Task: estimate the r2SCAN meta-GGA result for ordered Hf0.25Ti0.75N (Pm-3m, #221).
Answer: incompressibility 287 GPa